Simulation summary

KLi4NbO5 (space group P-1) was studied in DFT-r2SCAN, where its nearest neighbours (Nb–O) equals 1.86 Å, its nearest neighbours (Li–O) equals 1.88 Å and its nearest neighbours (K–Li) equals 2.76 Å.